Computed values

At the r²SCAN level, copper on the silicon sublattice at the Si-core 90° Shockley partial dislocation in silicon carbide [F-43m] (Burgers vector 1/6⟨112⟩, line along ⟨110⟩, glide plane (111), core structure: glide set, with the double-period reconstruction, one defect per 12.3 Å of line) shows a nearest-neighbour distance of Cu in the bulk, charge state 0 of 2.00 Å, a Löwdin charge of Cu in the bulk, charge state 0 of 1.11 e, a Hirshfeld moment on the Cu atom in the bulk crystal (q = 0) of 0.74 Bohr magnetons and a ΔV_rel (bulk, q = 0) of 3.1 Å³.

At the r²SCAN level, interstitial Cu atom at the Ga-type core of the Frank partial of vacancy character in gallium(III) arsenide [F-43m] (partial with b = 1/3⟨111⟩ bounding a (111) stacking fault, ξ ∥ ⟨110⟩, lowest-energy core of those found, 1 defect per 16.0 Å of line length) shows a nearest-neighbour distance of Cu in the bulk, charge state +1 of 2.50 Å and a Löwdin charge of Cu in the bulk, charge state +1 of 0.84 e.

According to GGA-PBEsol, substitutional Cu on the Zr site at a prismatic ⟨a⟩ edge dislocation in zirconium [P6_3/mmc] (Burgers vector b = 1/3⟨11-20⟩, dislocation line ∥ [0001], glide plane (1-100), defect spacing along the line 10.2 Å) has a shortest bond length of Cu at the dislocation core of 2.71 Å, a Löwdin atomic charge of Cu at the dislocation core of 0.58 e, a distance from the dislocation core center to the most stable site of 1.7 Å and a ΔV/V (Voronoi) of its most favorable site in the clean core of -4.2 %.

According to r²SCAN, interstitial Cu at the core of the 30° Shockley partial dislocation with Ga core atoms in gallium(III) phosphide [F-43m] (Burgers vector 1/6⟨112⟩, line along ⟨110⟩, glide plane (111), core structure: glide set, with its core atoms paired along the line, one defect per 15.4 Å of line) has a nearest-neighbour distance of Cu in the bulk, charge state +1 of 2.39 Å and a Löwdin charge of Cu in the bulk, charge state +1 of 0.88 e.

According to r²SCAN, interstitial Cu at the core of the 90° Shockley partial dislocation with Ga core atoms in gallium antimonide [F-43m] (Burgers vector 1/6⟨112⟩, line along ⟨110⟩, glide plane (111), core structure: glide set, with the double-period reconstruction, one defect per 17.3 Å of line) has a nearest-neighbour distance of Cu in the bulk, charge state +1 of 2.59 Å and a Löwdin charge of Cu in the bulk, charge state +1 of 0.77 e.